Calculated properties

compound	symmetry	theory	mean Bader effective charge Q_B of Mn [e]	mean Bader effective charge Q_B of Rh [e]	mean Bader effective charge Q_B of Pt [e]
Mn6Rh5Pt	Immm, no. 71	r²SCAN	0.86	-0.79	-1.17